DFT results

single Ti adatom on bare CoSi2(111), ending in a Si-Co-Si trilayer, not reacted with the substrate; r²SCAN+rVV10 (remark: this method missed its lab check); binding energy against the free atom (positive if bound): 6.48 eV
a single W adatom on bare hexagonal La2O3(0001), unreacted with the surface; r²SCAN+rVV10 (remark: this method missed its lab check); binding energy against the free atom (positive if bound): 2.17 eV
isolated Re adatom on clean, distorted cubic TaN(100), not reacted with the substrate; RPBE (remark: the same calculation in r2SCAN+rVV10 missed its lab check; rests on an intact structure that is metastable against reacting with the surface; a soft, vacancy-free slab, unlike the real crystal); binding energy against the free atom (positive if bound): 3.51 eV
isolated Re adatom on clean m-HfO2(-111), not reacted with the substrate; rev-vdW-DF2 (remark: the same calculation in r2SCAN+rVV10 missed its lab check; rests on an intact structure that is metastable against reacting with the surface); binding energy against the free atom (positive if bound): 2.19 eV
individual Mg atom on an uncovered MgO(100) substrate, not reacted with the substrate; rev-vdW-DF2 (remark: the same calculation in r2SCAN+rVV10 missed its lab check); binding energy against the free atom (positive if bound): 0.37 eV
individual In atom on an uncovered InP(110) substrate, not reacted with the substrate; HSE06+D3(BJ)//r²SCAN+rVV10 (remark: the same calculation in r2SCAN+rVV10 missed its lab check); binding energy against the free atom (positive if bound): 2.12 eV
a single Bi adatom on bare Ge(100), with buckled dimers (p(2×2)), unreacted with the surface; r²SCAN+rVV10 (remark: this method missed its lab check; may include a change of the surface itself); binding energy against the free atom (positive if bound): 2.35 eV
single Re atom adsorbed on monolayer 1T-PtSe2, not reacted with the substrate; PBEsol (remark: the same calculation in r2SCAN+rVV10 missed its lab check; rests on an intact structure that is metastable against reacting with the surface); binding energy against the free atom (positive if bound): 3.01 eV
a single Pd adatom on bare Si(100), with buckled dimers (p(2×2)), unreacted with the surface; r²SCAN+rVV10 (remark: this method missed its lab check; an atom lies within the surface; the intact adatom is only metastable); binding energy against the free atom (positive if bound): 4.34 eV
individual Fe atom on an uncovered RuO2(110) substrate, not reacted with the substrate; r²SCAN+rVV10 (remark: this method missed its lab check; the slab's magnetism may be an artefact); binding energy against the free atom (positive if bound): 4.16 eV
lone In adatom on the H-terminated 4H-SiC(0001) surface, one H per top-layer Si, not reacted with the substrate; rev-vdW-DF2 (remark: the same calculation in r2SCAN+rVV10 missed its lab check); binding energy against the free atom (positive if bound): 0.41 eV
single Pd adatom on α-cristobalite SiO2(101) with 2.4 OSiMe3 and 2.4 OH per nm², not reacted with the substrate; rev-vdW-DF2 (remark: the same calculation in r2SCAN+rVV10 missed its lab check; may include a change of the surface itself; an atom lies within the surface; rests on an intact structure that is metastable against reacting with the surface); binding energy against the free atom (positive if bound): 1.55 eV
single Sb adatom on a bare wurtzite ZnO (10-10) slab, not reacted with the substrate; PBEsol (remark: the same calculation in r2SCAN+rVV10 missed its lab check); binding energy against the free atom (positive if bound): 1.85 eV
single Pd atom adsorbed on the pristine β-Si3N4(0001) surface, not reacted with the substrate; rev-vdW-DF2 (remark: the same calculation in r2SCAN+rVV10 missed its lab check; the surface is metastable, as it has a lower form); binding energy against the free atom (positive if bound): 4.05 eV
individual Mg atom on an uncovered ZrN(100) substrate, not reacted with the substrate; PBEsol (remark: the same calculation in r2SCAN+rVV10 missed its lab check); binding energy against the free atom (positive if bound): 1.07 eV
individual Mg atom on an uncovered GaN(10-10) substrate, not reacted with the substrate; r²SCAN+rVV10 (remark: this method missed its lab check; the intact adatom is only metastable); binding energy against the free atom (positive if bound): 1.84 eV
one Nb atom adsorbed on (2×1)-O/Mo(110) with 1/2 ML O at 3-fold hollow sites, allowing chemical reaction with the surface; RPBE (remark: the same calculation in r2SCAN+rVV10 missed its lab check; it reacts with the surface, and a lower structure may well be missing); binding energy against the free atom (positive if bound): 5.25 eV
a single Sb adatom on monolayer 1T-HfS2, unreacted with the surface; rev-vdW-DF2 (remark: the same calculation in r2SCAN+rVV10 missed its lab check); binding energy against the free atom (positive if bound): 0.78 eV
single W atom adsorbed on graphene, not reacted with the substrate; rev-vdW-DF2 (remark: the same calculation in r2SCAN+rVV10 missed its lab check); binding energy against the free atom (positive if bound): 0.70 eV